Computed values

VScMg2 (Pmmm, #47) ((001)-layered antiferromagnetic order) was studied in DFT-PBE, where its volume equals 20.7 Å³ per atom.